Calculated properties

The (11-20) surface of GaAlN2 [P3m1] (4.7 Å film) was studied in GGA-PBEsol, where its specific surface energy equals 2.22 J/m².

Within GGA-PBEsol, Ca12BiP2Sb3O3 [Fmm2, no. 42] is found to have a mixing enthalpy with respect to I4mm Ca4BiSbO and I4mm Ca4PSbO of 4.930 meV/atom and a m_h* (harmonic average over directions) of 0.279 m_e.

Within LDA, the (100) surface of CaAg [Cmcm, no. 63] (8.1 Å film) (remark: doubtful: it includes the strain energy of another functional's geometry) is found to have a specific surface energy of 0.99 J/m².

GaAlAs2 [P3m1, no. 156] was studied in GGA-PBE, where its formation energy equals -0.41 eV/atom.

BaSrZr2O6 [Fm-3m, no. 225] was studied in GGA-PBE, where its calculated bandgap energy equals 3.20 eV.

Within r²SCAN, Ba3HfNb2O9 [P4/mmm, no. 123] is found to have a DOS within ~0.4 eV of E_F of 0.179 states/eV per atom.

Within GGA-PBE, Al6P5N [P31m, no. 157] is found to have a calculated widest band gap in the vicinity of the Fermi level of 1.564 eV and a calculated energy of the lowest unoccupied state relative to the highest occupied state of 1.564 eV.

GeGaSbTe4 [R3m, no. 160] was studied in rVV10, where its volume per atom equals 30.1 Å3/atom.

A boron-for-carbon substitution (BC) (3-fold site) in MoSiC2 [R3m, no. 160] (1 in 14) was studied in GGA-PBE, where its cell parameter a equals 3.139 Å, its c-axis lattice parameter equals 16.65 Å, its doped-site bond distance d_avg, averaged over the 3 nearest neighbours equals 1.975 Å and its lattice volume change on a per-atom basis equals 1.156 %.

The (100) surface of ZnSnO3 [C2/m] (19.0 Å film) was studied in GGA-PBE, where its average distance from each atom to its closest neighbor equals 1.984 Å, its film thickness t from the outermost nuclear positions equals 16.98 Å and its separation of the closest pair of atoms equals 1.925 Å.

Within HSE, a (0001) film of Ba3GaN3 (about 8 Å thick (on the ordered crystal's own axes)) is found to have a valence band maximum below the vacuum level of 3.36 eV.

Within GGA-PBEsol, Sc4AlN5 [Immm] (remark: without LO-TO splitting) is found to have a highest phonon wavenumber at q = 0 (without LO–TO splitting) of 690 cm-1.

Neutral hydrogen in an interstitial position (H_i) in 2H-tungsten(IV) selenide (24-atom cell, Se-rich) was studied in GGA-PBE (remark: doubtful: it includes the strain energy of another functional's geometry), where its defect formation enthalpy ΔH_f equals 1.23 eV.

SnGe [F-43m] was studied in GGA-PBE, where its volume per atom equals 30.2 Å3/atom.

Within SevenNet-l3i5 (machine-learned potential), InAlO3 [R3c] is found to have a volume per atom of 10.6 Å3/atom.

An isolated sheet of 2H-WSSe (2 layers) was studied in LDA (remark: doubtful), where its CBM depth below vacuum equals 3.64 eV.

A thin film exposing the (110) face of aluminium antimonide (AlSb) (about 9 Å thick) was studied in GGA-PBEsol, where its CBM depth below vacuum equals 4.25 eV.

A neutral Al vacancy in ScAlN2 [Pmmm] (under +1.6% of biaxial strain in the (100) plane ({110} on the underlying cubic axes), 64-atom cell, from the pure elements) was studied in SevenNet-0 (machine-learned potential), where its defect formation enthalpy ΔH_f equals 2.99 eV.

Within r2SCAN+rVV10, the neutral indium vacancy (VIn) (site 4 of 5) in a sheet of In5GaSe6 (36-atom cell) is found to have a total spin moment per cell of 0.967 μB and a highest spin magnetic moment among all atomic sites of 0.116 μB.

Within r²SCAN, a zirconium-for-titanium substitution (ZrTi) (next to 4 C and 2 N) in Ti2CN [P4/mmm, no. 123] (1 in 16) is found to have a DOS within ~0.4 eV of E_F of 0.292 states/eV per atom.

Within GGA-PBE, the (11-20) surface of InGa3Sb4 [R3m, no. 160] (6.7 Å film) is found to have an average distance from each atom to its closest neighbor of 2.707 Å, a film thickness t from the outermost nuclear positions of 5.284 Å and a separation of the closest pair of atoms of 2.668 Å.

A neutral Si-on-Au antisite in SrAuSi3 [I4mm] (25-atom cell) was studied in GGA-PBEsol, where its DOS within ~0.4 eV of E_F equals 0.259 states/eV per atom.

Within rev-vdW-DF2, a neutral N vacancy (site 3 of 3) in W4MoN5 [P-6m2] (40-atom cell) is found to have a DOS within ~0.4 eV of E_F of 0.490 states/eV per atom.

Within GGA-PBE, the (100) surface of orthorhombic Cu2GeSe3 [Imm2] (8.1 Å film) is found to have a calculated bandgap energy of 0.00 eV. As measured, bulk Cu2GeSe3 (Imm2) has a band gap of 0.78 eV (direct).

Within GGA-PBEsol, CdZn5Se5Te [Cm] is found to have a G_Hill of 24.21 GPa, a Young's modulus E in the Hill approximation of 63.92 GPa and a Poisson's ratio (Hill) of 0.320.

Within GGA-PBEsol, a selenium-for-sulfur substitution (SeS) in pyrite-type nickel disulphide [Pa-3, no. 205] (6.25% Se) is found to have a DOS within ~0.4 eV of E_F of 0.702 states/eV per atom.

Within r2SCAN+rVV10, the (010) surface of Pt3NiSi4 [P21/m, no. 11] (8.8 Å film) is found to have a WF of 5.03 eV.

A chlorine-for-oxygen substitution (ClO) (site 6 of 8) in HfZr2TiO8 [Pm, no. 6] (1 in 16) was studied in GGA-PBEsol, where its energy of substitution equals 3.69 eV.

Within GGA-PBEsol, SnPb3CGe3 [Amm2, no. 38] is found to have a volume per atom of 27.1 Å3/atom.

Within GGA-PBEsol, the (100) surface of TaWN2 [Imm2, no. 44] (7.3 Å film) is found to have a WF of 4.29 eV.

Within AM05, WC-type niobium(III) nitride [P-6m2, no. 187] is found to have a DOS within ~0.2 eV of E_F of 0.117 states/eV per atom.

Within LDA, HfZrCo2Ni2Si4 [C2/m] is found to have a volume per atom of 12.9 Å3/atom.